According to r2SCAN+rVV10, Sr3Zn2Sb4 (C2/m, no. 12) has an elastic constant (C11) of 72.5 GPa, an elastic constant (C12) of 24.1 GPa, an elastic constant (C13) of 19.7 GPa, an elastic constant (C22) of 75.6 GPa, an elastic constant (C23) of 37.9 GPa and an elastic constant (C33) of 70.3 GPa.
According to r2SCAN+U+rVV10, MnAl2I2Br6 (C2/m, no. 12) has an energy above hull of 9 meV/atom, a density of 3.82 g/cm³ and a formation energy with spin-orbit coupling of -1.120 eV/atom.
At the r2SCAN+rVV10 level, La2BiSe (R-3m, no. 166) shows a width of hyperbolic range of 0.00 eV and a mean interband ε2 from 800 to 2500 nm of 5.9.
According to r2SCAN, VMnCoRu (F-43m, no. 216) has a site moments (V) of -0.12 μB, a site moments (Mn) of 3.52 μB, a site moments (Co) of 1.46 μB and a site moments (Ru) of 0.27 μB.
At the r2SCAN level, KAsBrF3 (P-1, no. 2) shows an electrons per atom (filled shells, K 3p) of 6.0, a band centre from the valence band top (filled shells, K 3p) of -11.80 eV, an electrons per atom (filled shells, As 4s) of 1.6, a band centre from the valence band top (filled shells, As 4s) of -7.79 eV, an electrons per atom (filled shells, As 4p) of 1.4 and a band centre from the valence band top (filled shells, As 4p) of -4.92 eV.
At the HSE06 level, KLiHfO3 (Cmcm, no. 63) shows a calculated least direct gap of 6.17 eV, a calculated band gap with spin-orbit coupling of 5.80 eV and a calculated least direct gap with spin-orbit coupling of 6.15 eV.
According to r2SCAN+rVV10, CaHfSe3 (P63/mmc, no. 194) has a density of 5.76 g/cm³.
According to r2SCAN shifted to the HSE06 gap, epsilon-Ag2V4O11 has a calculated onset above band gap of 0.22 eV, an onset of direct absorption at 10 per μm of 3.26 eV, a direct absorption at 589 nm of 0.00 per μm and an efficiency of an ideal solar cell 0.5 μm thick by direct absorption of 14.6 %.
According to r2SCAN, AgS2O7 (P-1, no. 2) has a mean electron effective mass of 3.00 m_e.
According to r2SCAN, Pr2PdGa12 (P4/nbm) has a nearest neighbours (Ga–Ga) of 2.46 Å, a nearest neighbours (Pd–Ga) of 2.55 Å and a nearest neighbours (Pr–Ga) of 3.20 Å.
At the r2SCAN+rVV10 level, C35H24Cu2N2O14 (P-1, no. 2) shows an electrons per atom (filled shells, N 2p) of 3.2, a band centre from the valence band top (filled shells, N 2p) of -5.00 eV, an electrons per atom (filled shells, H 1s) of 0.7, a band centre from the valence band top (filled shells, H 1s) of -6.30 eV, an electrons per atom (filled shells, Cu 3d) of 9.2 and a band centre from the valence band top (filled shells, Cu 3d) of -2.47 eV.
According to r2SCAN, BaSr2Zn3 (P4/mmm, no. 123) has an absorption of a small sphere in water (400 to 700 nm) of 39 μm²/μm³ and an absorption of a small sphere in water (700 to 1350 nm) of 6.8 μm²/μm³.